Computed values

Sc substituting for Se (site 2 of 2) in epsilon-InSe in P-6m2 (1 in 16) was studied in DD-RSH-CAM (remark: doubtful: the moment doesn't fit the electron count, so bands are partly filled on this k-mesh), where its net spin moment of the cell equals 1.5 μB and its largest spin moment on one atom equals 0.622 μB.
Within r2SCAN+rVV10, a Mo_{Ti} center in TiIrRhIn in I4̄m2, #119 (1 in 8) (remark: doubtful) is found to have a net spin moment of the cell of 1.294 μB.
A Zn_{Ni} center in Ir₂CoNi in I4/mmm, #139 (1 in 8) was studied in HSE06 (remark: doubtful), where its net spin moment of the cell equals 42.53 μB.
Within HSEsol, a Fe_{Sn} center in NbSnS₂Se₂ in P3̄m1, #164 (1 in 4) (remark: doubtful) is found to have a net spin moment of the cell of 0.197 μB.
Within PBEsol, a V_{Al}⁰ center (site 3 of 4) in GaAl₄B₃N₈ in Cm, #8 (48-atom cell) (remark: doubtful: the cell isn't fully relaxed) is found to have a net spin moment of the cell of 2.987 μB and a largest spin moment on one atom of 0.455 μB.
Within PBEsol, a V_{Sn}⁰ center in a sheet of Cu₂SnCl₆ (36-atom cell) is found to have a net spin moment of the cell of 4 μB and a largest spin moment on one atom of 0.374 μB.
Within PBEsol, a Fe_{Ti} center in TiO₂-II in Pbcn, #60 (1 in 8) is found to have a net spin moment of the cell of 4 μB and a largest spin moment on one atom of 2.928 μB.
A Hg_{In} center in BaInCrF₆ in P3m1, #156 (1 in 6) was studied in r2SCAN+rVV10 (remark: doubtful: the cells may be in different spin or electronic states, so their differences needn't come from the stated change), where its net spin moment of the cell equals 19 μB.
Vanadium substituting for indium in delafossite AgInO₂ (1 in 7) was studied in AK13, where its net spin moment of the cell equals 2 μB and its largest spin moment on one atom equals 1.969 μB.
Within PBEsol, a Gd_{Ta} center in wolframite-type GaTaO₄ (1 in 4) is found to have a net spin moment of the cell of 5 μB and a largest spin moment on one atom of 6.607 μB.
A Pt_{Zn} center in ilmenite-type ZnSiO₃ (25% Pt) was studied in MVS, where its net spin moment of the cell equals 1.998 μB and its largest spin moment on one atom equals 1.522 μB.
A Cr_{Al} center (site 2 of 2) in CaAl₂O₄ in P2₁/m, #11 (1 in 8) was studied in r2SCAN, where its net spin moment of the cell equals 3 μB and its largest spin moment on one atom equals 2.491 μB.
A Be_{Ge} center (site 2 of 2) in α-Ge₃N₄ (1 in 12) was studied in r2SCAN+D3(BJ)-ATM, where its net spin moment of the cell equals 2 μB and its largest spin moment on one atom equals 0.544 μB.
A S_{N} center (site 1 of 3) in Hf₃Cr₂C₂N₃ in R3m, #160 (1 in 12) was studied in HISS (remark: doubtful), where its net spin moment of the cell equals 21.69 μB.
A Sr_{Mg} center in MgVI₄ in R3̄m, #166 (1 in 4) was studied in r2SCAN+D3(BJ)-ATM, where its net spin moment of the cell equals 12 μB and its largest spin moment on one atom equals 2.839 μB.
A Liᵢ⁰ center in Li₂MnF₅ in C2/c, #15 (32-atom cell) was studied in r2SCAN+rVV10, where its net spin moment of the cell equals 1 μB and its largest spin moment on one atom equals 4.289 μB.
Mo substituting for Hg in stannite Cu2HgGeS4 in I-42m (1 in 4) was studied in HSE06 (remark: doubtful: the moment doesn't fit the electron count, so bands are partly filled on this k-mesh), where its net spin moment of the cell equals 2.25 μB and its largest spin moment on one atom equals 1.616 μB.
A Ta_{Mg} center in MgCN₂ in R3̄m, #166 (1 in 16) was studied in rMGGAC, where its net spin moment of the cell equals 3.013 μB and its largest spin moment on one atom equals 1.862 μB.
Within HSE12, a Li_{V} center in trirutile Ta₂VO₆ (1 in 4) (remark: not the ground state) is found to have a net spin moment of the cell of 8 μB and a largest spin moment on one atom of 2.365 μB.
Within PBEsol, an Al_{Pb} center (site 1 of 2) in ordered Sr₀.₅Ca₀.₅PbTe₂ in P2/m, #10 (1 in 8) (remark: doubtful) is found to have a net spin moment of the cell of 0.333 μB and a largest spin moment on one atom of 0.110 μB.
Within LDA, a V_{Y}⁰ center (9-fold site) in Y₂I₃ in C2/m, #12 (30-atom cell) is found to have a net spin moment of the cell of 2.994 μB and a largest spin moment on one atom of 0.522 μB.
A Pb_{In} center in InGaZnO₄ in R3m, #160 (1 in 4) was studied in HSE06 (remark: doubtful: the k-mesh, or the interpolation on it, may be too coarse), where its net spin moment of the cell equals 0.500 μB and its largest spin moment on one atom equals 0.152 μB.
Within r2SCAN+D4, a V_{Mg}⁰ center (site 3 of 3) in CaMg₅Se₆ in C2/m, #12 (36-atom cell) (remark: doubtful: the moment doesn't fit the electron count, so bands are partly filled on this k-mesh) is found to have a net spin moment of the cell of 0.778 μB and a largest spin moment on one atom of 0.099 μB.
A Sb_{Cd} center in Cu₂CdSiS₂Se₂ in C2, #5 (1 in 4) was studied in r2SCAN+D3(BJ)-ATM (remark: doubtful: the moment doesn't fit the electron count, so bands are partly filled on this k-mesh), where its net spin moment of the cell equals 0.778 μB and its largest spin moment on one atom equals 0.258 μB.